Computed values

With transition-state theory on r²SCAN+rVV10 (no better than guessing on published processes), we obtain for the initial uptake of HfCl4 with no inhibitor on bare tetragonal W2N(001), of the β-Mo2N type versus amorphous SiO2 with 4.1 OH per nm² (precursor at 10 Pa) (remark: this method missed its lab check on sticking probabilities; first steps on ideal surfaces, not a film's selectivity; one patch of a glass that a learned potential made; the slab has a lower form; this approach missed its lab check on selectivity; uptake on W2N(001) may be too high) a log10 of the uptake rate on W2N(001) over that on SiO2 (150 °C) of 0.0, a log10 of the uptake rate on W2N(001) over that on SiO2 (250 °C) of 0.0 and a log10 of the uptake rate on W2N(001) over that on SiO2 (350 °C) of 0.0.